Computed values

Within r2SCAN+rVV10, the 1L HfSe2/Ag (111) interface is found to have a work per unit area to rigidly separate the interface of 0.727 J m-2, an interfacial spacing of 2.671 Å, a work function Φ of the contact of 4.525 eV and a shift of the vacuum level caused by the 2D overlayer of 0.281 eV.
the 1L phosphorene/VN (100) interface was studied in r2SCAN+rVV10, where its work per unit area to rigidly separate the interface equals 0.823 J m-2, its interfacial spacing equals 2.863 Å, its work function Φ of the contact equals 3.804 eV and its shift of the vacuum level caused by the 2D overlayer equals 0.517 eV.